Relaxed structures from a DFT study of O on P's site in GaP (F-43m)

They can include metastable forms, forms that only their symmetry keeps from distorting, and reference structures, such as a clean host or a free molecule. Many lattices were held, and may come from another functional. Learned potentials proposed many of the starting structures, and made any amorphous part.

A supercell with the defect (32 Ga, 1 O and 31 P atoms, net moment 1 μB), relaxed in r2SCAN:
64
Lattice="0 0 10.9039 0 10.9039 0 -10.9039 0 0" pbc="T T T"
Ga -10.892 0.013 0.006
Ga -2.744 2.739 0.002
Ga -10.897 5.452 0
Ga -8.169 8.161 0.003
Ga -8.086 2.809 0.207
P -4.078 6.825 1.346
P -9.534 1.368 1.393
P -4.168 1.425 1.363
P -1.365 4.087 1.366
P -9.479 6.742 1.371
P -6.819 9.538 1.366
P -1.356 9.555 1.372
O -7.088 3.796 1.656
Ga -5.657 2.806 2.646
Ga -8.086 5.245 2.643
Ga -2.772 0.026 2.722
Ga -0.022 2.713 2.74
Ga -2.744 5.45 2.713
Ga -10.884 8.139 2.722
Ga -5.456 8.163 2.712
Ga -8.197 10.882 2.742
P -4.167 4.089 4.027
P -6.815 6.743 4.027
P -6.846 1.361 4.09
P -1.387 1.355 4.097
P -9.533 4.059 4.084
P -1.367 6.797 4.084
P -9.551 9.516 4.1
P -4.105 9.535 4.084
Ga -5.459 0.007 5.445
Ga -2.771 2.73 5.426
Ga -10.891 5.447 5.44
Ga -8.173 8.138 5.427
Ga -2.725 8.179 5.44
Ga -8.196 2.71 5.474
Ga -5.457 5.454 5.45
Ga -0.012 10.897 5.459
P -9.551 1.353 6.84
P -4.105 1.368 6.821
P -6.819 4.086 6.818
P -1.356 4.08 6.801
P -9.532 6.799 6.818
P -4.086 6.816 6.806
P -6.829 9.549 6.807
P -1.368 9.535 6.821
Ga -8.174 0.025 8.218
Ga -2.725 0.012 8.177
Ga -10.884 2.73 8.217
Ga -5.456 2.74 8.192
Ga -8.169 5.449 8.195
Ga -2.709 5.46 8.164
Ga -10.89 8.182 8.174
Ga -5.446 8.192 8.164
P -4.078 4.106 9.53
P -6.799 6.822 9.534
P -1.348 6.817 9.538
P -4.086 9.55 9.54
P -6.816 1.425 9.613
P -1.367 1.368 9.559
P -9.479 4.081 9.614
P -9.533 9.538 9.557
Ga -5.457 0.002 10.902
Ga -5.44 5.456 10.9
Ga -2.709 8.192 10.895

A supercell with the defect (32 Ga, 1 O and 31 P atoms, net moment 1 μB), relaxed in HSE06:
64
Lattice="0 0 10.9039 0 10.9039 0 -10.9039 0 0" pbc="T T T"
Ga -10.892 0.012 0.005
Ga -2.743 2.737 0.004
Ga -10.897 5.452 0
Ga -8.17 8.161 0.005
Ga -8.084 2.813 0.209
P -4.08 6.823 1.348
P -9.533 1.369 1.392
P -4.167 1.426 1.364
P -1.364 4.086 1.366
P -9.479 6.742 1.372
P -6.818 9.539 1.366
P -1.356 9.555 1.372
O -7.089 3.799 1.654
Ga -5.659 2.814 2.638
Ga -8.084 5.244 2.639
Ga -2.77 0.025 2.722
Ga -0.02 2.712 2.74
Ga -2.743 5.448 2.715
Ga -10.885 8.139 2.722
Ga -5.456 8.163 2.714
Ga -8.194 10.883 2.742
P -4.167 4.088 4.026
P -6.817 6.742 4.027
P -6.843 1.366 4.086
P -1.387 1.355 4.097
P -9.533 4.06 4.083
P -1.368 6.798 4.084
P -9.55 9.516 4.098
P -4.105 9.535 4.084
Ga -5.458 0.008 5.444
Ga -2.77 2.729 5.428
Ga -10.892 5.447 5.44
Ga -5.455 5.453 5.45
Ga -8.173 8.137 5.428
Ga -2.725 8.179 5.442
Ga -8.194 2.71 5.473
Ga -0.009 10.898 5.458
P -9.55 1.354 6.839
P -4.105 1.367 6.821
P -6.818 4.086 6.817
P -1.356 4.08 6.801
P -9.533 6.799 6.819
P -4.087 6.816 6.807
P -1.367 9.536 6.82
P -6.828 9.55 6.806
Ga -8.173 0.024 8.219
Ga -2.725 0.01 8.177
Ga -10.885 2.73 8.217
Ga -5.456 2.738 8.193
Ga -8.17 5.447 8.195
Ga -2.711 5.459 8.166
Ga -10.891 8.181 8.175
Ga -5.447 8.191 8.165
P -4.08 4.104 9.532
P -6.802 6.823 9.533
P -1.35 6.817 9.539
P -4.087 9.549 9.54
P -6.817 1.426 9.614
P -1.368 1.368 9.558
P -9.48 4.08 9.614
P -9.533 9.538 9.557
Ga -5.455 0.002 10.902
Ga -5.442 5.456 10.9
Ga -2.711 8.19 10.897

A supercell with the defect (32 Ga, 1 O and 31 P atoms, net moment 1 μB), relaxed in PBEsol:
64
Lattice="0 0 10.9039 0 10.9039 0 -10.9039 0 0" pbc="T T T"
Ga -10.891 0.011 0.01
Ga -2.734 2.724 0.001
Ga -10.898 5.448 0.004
Ga -8.184 8.163 0.006
Ga -2.751 8.151 0.009
Ga -5.461 10.901 0.002
Ga -8.057 2.825 0.135
Ga -5.564 5.318 0.134
P -9.509 1.396 1.371
P -4.141 1.404 1.362
O -6.788 4.049 1.403
P -1.366 4.086 1.366
P -9.503 6.765 1.376
P -4.135 6.769 1.371
P -6.823 9.534 1.369
P -1.377 9.54 1.366
Ga -5.582 2.843 2.609
Ga -8.057 5.317 2.627
Ga -2.757 0.016 2.73
Ga -0.004 2.722 2.73
Ga -2.734 5.45 2.728
Ga -10.896 8.156 2.729
Ga -5.461 8.168 2.73
Ga -8.19 10.9 2.73
P -6.829 1.403 4.049
P -4.141 4.09 4.048
P -1.373 1.36 4.092
P -9.509 4.081 4.056
P -6.821 6.769 4.056
P -1.366 6.805 4.095
P -9.545 9.53 4.095
P -4.102 9.536 4.092
Ga -5.463 0.016 5.436
Ga -2.757 2.722 5.436
Ga -10.891 5.443 5.441
Ga -8.183 8.15 5.441
Ga -8.19 2.722 5.456
Ga -5.461 5.45 5.455
Ga -2.735 8.173 5.457
Ga -0.009 10.899 5.457
P -9.545 1.357 6.825
P -4.102 1.36 6.82
P -6.823 4.083 6.822
P -1.377 4.087 6.816
P -9.544 6.803 6.822
P -4.098 6.805 6.825
P -6.828 9.54 6.816
P -1.371 9.534 6.822
Ga -8.183 0.012 8.206
Ga -10.896 2.723 8.199
Ga -5.462 2.722 8.188
Ga -8.184 5.446 8.193
Ga -2.751 5.444 8.205
Ga -5.462 8.157 8.198
Ga -0.007 8.172 8.184
Ga -2.735 10.899 8.183
P -6.821 1.396 9.587
P -1.366 1.357 9.551
P -9.503 4.076 9.59
P -4.135 4.081 9.587
P -6.815 6.766 9.59
P -1.369 6.804 9.552
P -9.543 9.534 9.553
P -4.097 9.531 9.551

A supercell with the defect (32 Ga, 1 O and 31 P atoms, net moment 1 μB), relaxed in RPBE:
64
Lattice="0 0 10.9039 0 10.9039 0 -10.9039 0 0" pbc="T T T"
Ga -10.892 0.01 0.011
Ga -2.733 2.724 0
Ga -10.899 5.448 0.004
Ga -8.184 8.164 0.006
Ga -2.75 8.152 0.01
Ga -5.461 10.901 0.001
Ga -8.063 2.822 0.129
Ga -5.562 5.323 0.129
P -9.511 1.395 1.369
P -4.137 1.401 1.362
O -6.788 4.049 1.403
P -1.366 4.086 1.366
P -9.504 6.767 1.377
P -4.134 6.771 1.369
P -6.823 9.534 1.369
P -1.376 9.539 1.367
Ga -5.572 2.835 2.617
Ga -8.063 5.323 2.631
Ga -2.756 0.015 2.729
Ga -0.005 2.722 2.73
Ga -2.734 5.451 2.728
Ga -10.897 8.157 2.728
Ga -5.462 8.168 2.73
Ga -8.19 10.9 2.73
P -6.828 1.401 4.051
P -1.373 1.36 4.092
P -9.511 4.083 4.058
P -4.138 4.09 4.051
P -6.822 6.771 4.057
P -1.366 6.805 4.095
P -9.545 9.53 4.095
P -4.102 9.536 4.092
Ga -5.464 0.015 5.436
Ga -2.756 2.723 5.437
Ga -10.893 5.441 5.442
Ga -8.182 8.151 5.441
Ga -8.19 2.722 5.456
Ga -5.461 5.451 5.455
Ga -2.735 8.173 5.457
Ga -0.009 10.899 5.457
P -9.545 1.357 6.826
P -4.102 1.36 6.82
P -6.823 4.083 6.822
P -1.376 4.085 6.817
P -9.544 6.803 6.823
P -4.097 6.805 6.825
P -6.827 9.539 6.817
P -1.37 9.534 6.822
Ga -8.182 0.011 8.205
Ga -10.897 2.724 8.199
Ga -5.461 2.722 8.188
Ga -8.184 5.446 8.192
Ga -2.751 5.442 8.204
Ga -5.463 8.157 8.198
Ga -0.008 8.172 8.184
Ga -2.735 10.899 8.183
P -6.822 1.395 9.585
P -1.366 1.357 9.551
P -9.504 4.075 9.589
P -4.134 4.083 9.585
P -6.814 6.766 9.59
P -1.369 6.804 9.552
P -9.544 9.534 9.553
P -4.096 9.53 9.551
